Computed values

the GaSe/PdSe₂ vdW heterojunction was studied in r²SCAN+rVV10 with HSE06 band edges, where its Ec(GaSe) - Ec(PdSe₂) equals 0.300 eV.